## orthorhombic In₂GaAlSb₄ (Amm2)
DFT (r2SCAN) results
Γ-point frequency of the computational cell's topmost phonon branch: 303.3 cm⁻¹
mixing energy relative to In₃AlSb₄ and Ga₃AlSb₄ in the Amm2 structure: 6.738 meV per atom